| Crystal | Theory | Remark | Position of the highest occupied level relative to the bulk valence band edge [eV] | Lowest unoccupied level with respect to the bulk conduction band bottom [eV] |
|---|---|---|---|---|
| Σ5 (001) twist grain boundary in diamond-cubic Ge | DFT (r2SCAN) | from thin grains and few k-points, so it can be tenths of an eV off | -0.27 | -0.15 |
| Σ3 (110) twist grain boundary in diamond-cubic Si | DFT (r2SCAN) | from thin grains and few k-points, so it can be tenths of an eV off | -0.05 | 0.13 |
| Σ7 (321)[-111] symmetric tilt grain boundary in rock-salt MgO | DFT (PBEsol) | from thin grains and few k-points, so it can be tenths of an eV off; the two grains' band edges are offset, which narrows the gap | 0.54 | -1.05 |
| (211) twin boundary in rutile SnO2 | DFT (r2SCAN) | from thin grains and few k-points, so it can be tenths of an eV off | 0.57 | -0.12 |